Q: What does B3LYP give for ordered Cd0.5Zn0.5O in R3m, No. 160?
A: The theoretical VBM–CBM gap is 1.70 eV.

Task: estimate the PBEsol result for ReC2 in P63/mmc, No. 194 (using the ReB2 cell parameters).
Answer: electronic DOS in a window of about ±0.2 eV centered on the Fermi energy 0.560 states/eV per atom

Q: What does PBE give for HfTiV2O8 in P2, No. 3?
A: The volume is 12.0 Å^3/atom.

Q: What does PBEsol give for TiCo2NiSi2 in Pmc21, No. 26 (uniaxial strain ε = +3% along [100])?
A: The volume is 11.5 Å^3/atom.

Task: estimate the HSE06@PBE result for Cd3HgZn2Te6 in P3m1, No. 156 (at 6 GPa).
Answer: theoretical VBM–CBM gap 1.35 eV

Q: What does HSE06@PBE give for germanium difluoride (GeF2) in P212121, No. 19 (biaxially strained by +1% in the (100) plane, cell otherwise fixed)?
A: The theoretical VBM–CBM gap is 5.16 eV.

Task: estimate the LDA result for Zn3CSe in Pmmm.
Answer: cell parameter a 3.431 angstrom, unit cell dimension b 3.789 angstrom, cell parameter along the c axis 5.854 angstrom, mass density 6.266 g/cm³ and mean nearest-neighbour (NN) spacing 2.119 angstrom

Task: estimate the mBJ result for MgZn2Te3 in Imm2, No. 44 (biaxially strained by +3% in the (001) plane, cell otherwise fixed).
Answer: me* 0.19 mₑ